We ran r2SCAN on In6NP4As in P3m1 and found that its bulk modulus is 71 GPa.
When Al7NP3As3 in R3m is calculated with TASK, the computed smallest direct gap is 1.445 eV.
When Sn3GeN2 in P63/mmc is calculated with SOGGA11, the density of states within about 0.4 eV of the Fermi level is 0.351 states/eV per atom.
When C10H6Cl2N2S2 in P-1 (pressurized to 1 GPa) is calculated with r²SCAN+D3(BJ), the mean electron effective mass is 0.85 m_e.
We ran HSE06 on Hf5Sb4 in P6_3/mcm and found that its elastic constant C33 is 226.1 GPa, its elastic constant C44 is 52.03 GPa, its Poisson's ratio (Hill average) is 0.314, its longitudinal speed of sound in a polycrystal is 3.991 km/s, its transverse speed of sound in a polycrystal is 2.079 km/s and its elastic Debye temperature is 248.8 K.
We ran PBEsol on ordered Ga0.375Al0.625P0.125As0.875 in Pm (ε_[001] = -1.6%, uniaxial) and found that its hole mass (harmonic mean over directions) is 0.195 m_e, its energy relative to the unstrained cell is 2.330 meV/atom and its uniaxial stress, positive in tension is -2.022 GPa.
We ran r2SCAN on Y2Co6Al3B in P-6m2 (same cell size and shape as Y2Ir6Al3B) and found that its density of states within about 0.4 eV of the Fermi level is 0.542 states/eV per atom, its spin polarisation near the Fermi level is 0.00 % and its largest spin moment on one atom is 1.567 μB.
We ran r²SCAN+rVV10 on Zn5S4Te in I-4 (remark: doubtful: it includes the strain energy of another functional's geometry) and found that its formation energy is -0.88 eV/atom.
We ran r2SCAN on CsGaO2 in Fd-3m and found that its density is 5.242 g/cm³, its mean distance to the nearest neighbour is 2.237 Å, its lattice constant a is 8.409 Å and its mean distance from the Ga site to its 4 nearest neighbours is 1.821 Å.
We ran PBEsol on CaO6Br2 in C2/c and found that its transverse speed of sound in a polycrystal is 2.024 km/s and its elastic Debye temperature is 273.6 K.
We ran PBEsol on Rb2CdPbTe4 in I-42m (same cell size and shape as Rb2CdGeTe4) and found that its longitudinal speed of sound in a polycrystal is 2.223 km/s, its transverse speed of sound in a polycrystal is 1.077 km/s and its elastic Debye temperature is 111.1 K.
We ran PBEsol on Ag2HgGeSeTe3 in Aem2 (Cm order with 42% unlike pairs) and found that its energy relative to the Cm order with 50% unlike pairs is 0.935 meV/atom.